zinc-blende GaAs [F-43m], interstitial Ti, charge +2, spin 1, about C3v symmetry, nucleus: As with 4 Ga at 2.38 to 2.47 Å, 5.05 Å from the atom with the most spin, mean of 3 alike by DD-PBE0 on HSE06 geometries -> CQ(⁷⁵As) 51.4 MHz, Voronoi spin population of the atom -0.001 electrons